Compound	Symmetry	Method	Colour CIELAB (L*)	Colour CIELAB (a*)	Colour CIELAB (b*)	Colour CIELAB (C*)
Al₉La₃Ge₂	Immm, orthorhombic	DFT (r2SCAN)	84	1	0.00	1
Rh₄MgCa	F-43m, cubic	DFT (r2SCAN)	87	1	6	6
Pd4Au3Pb	I4/mmm	DFT (r2SCAN)	81	0.00	5	5
AgBaSi	Immm, orthorhombic	DFT (r2SCAN)	75	2	10	10
FeRh₂Si	Cmcm, orthorhombic	DFT (r2SCAN)	78	0.00	2	2
AlMoNbTi	P4mm, tetragonal	DFT (r2SCAN)	82	-3	3	4
ZnCa₂Ge₂	C2/m, monoclinic	DFT (r2SCAN)	76	2	-4	4
AuDyGe	P6₃mc, hexagonal	DFT (r2SCAN)	83	-4	2	5
BiLa₃Te₂	Cmmm, orthorhombic	r2SCAN+rVV10	58	1	-2	2
YPd4Sn6	I-42m	DFT (r2SCAN)	80	-2	-2	3
AuCoSc₄	C2/c, monoclinic	DFT (r2SCAN)	75	0.00	5	5
MnTi₆Ge₂	P-62m, hexagonal	DFT (r2SCAN)	76	2	2	3